Simulation summary

O diffusion along the Σ9 (114)[1-10] symmetric tilt grain boundary in bcc Mo by PBEsol (remark: the same calculation in r2SCAN missed its lab check) -> migration barrier of the interstitial O (along [1-10]) 0.85 eV, migration barrier of the interstitial O (along [22-1]) 2.44 eV